First-principles data

Q: What does r2SCAN with spin–orbit coupling give for monoclinic RbKCdBr4 (P2_1/m, no. 11)?
A: The energy separation of the spin-split valence bands is 0.00 meV, the spin-splitting coefficient αVB is 0.00 eV Å, the spin-orbit-induced spin splitting in the conduction band is 0.00 meV and the k-linear conduction-band spin-splitting coefficient is 0.00 eV Å.